Simulation summary

formula & system & functional & remark & result \\
\hline
gaseous P(NEt2)2(OH) & name: bis(diethylamino)(hydroxy)phosphine & G0W0@ωB97X-D3(BJ)//ωB97X-D3(BJ) & - & ionisation energy of occupied level 1, counted from the highest, degenerate levels grouped 7.6 eV; ionisation energy of occupied level 2, counted from the highest, degenerate levels grouped 8.6 eV; ionisation energy of occupied level 3, counted from the highest, degenerate levels grouped 9.8 eV; ionisation energy of occupied level 4, counted from the highest, degenerate levels grouped 11.4 eV; ionisation energy of occupied level 5, counted from the highest, degenerate levels grouped 12.0 eV; ionisation energy of occupied level 6, counted from the highest, degenerate levels grouped 12.3 eV \\
substitutional Rh on the Ti site 4.2 Å below the Si-terminated C49-TiSi$_{2}$(021) surface & axis setting a < c < b & RPBE on rescaled rev-vdW-DF2 geometries & the same calculation in rev-vdW-DF2 missed its lab check on pure metals; the real surface would probably be partly covered by its own adatoms & substitution energy of Rh for Ti relative to bulk Rh and bulk Ti 1.61 eV; segregation energy E$_{seg}$ with respect to the same type of site at a depth of 4.5 Å (negative if this site is favoured) 0.03 eV \\
amorphous In-Zn mixed oxide with a molar In-to-Zn ratio of 1:1 & O atom (bonded to 2 In and 2 Zn at 2.01 to 2.19 Å), pristine, quenched model 7 & HSE06 on r2SCAN geometries & such values missed their lab check; a learned potential made the glass & C_Q(¹⁷O) 1.84 MHz \\
aqueous conversion of [Bi(C2H8N2)(OH)(H2O)4]²⁺ (distorted pentagonal bipyramidal, singlet, ligand bound by 2 amine N) to [Bi(C2H8N2)(OH)(H2O)2]²⁺ (square pyramidal, singlet, ligand bound by 2 amine N) & balanced by liquid water; ligand, in any protonation state: ethylenediamine & LC-ωPBE-D3(BJ)/SMD//B3LYP-D4 with no outer waters & not checked against measurements & ΔG° at 25 °C -20.4 kJ mol⁻¹ \\